According to EAM (force field), auricupride (Cu$_{3}$Au) (remark: without LO-TO splitting) has a highest zone-center phonon of 223 cm-1.

At the PBE+D3(BJ) level, copper monobromide-IV (under biaxial strain of +2.25% in the (001) plane) shows a lattice constant a of 3.881 Å and a longest distance from Cu to its first shell of neighbours of 2.745 Å.

At the AM05 level, rhombohedral Zn$_{3}$Mg$_{2}$Se$_{5}$ [R3m, No. 160] (remark: without LO-TO splitting) shows a highest zone-center phonon of 328 cm-1.

According to DFT (PBEsol), cubic Si$_{3}$NbSe$_{8}$ [Pm-3m, No. 221] (P = 4.5 GPa) has a density of states within about 0.4 eV of the Fermi level of 0.549 states/eV per atom.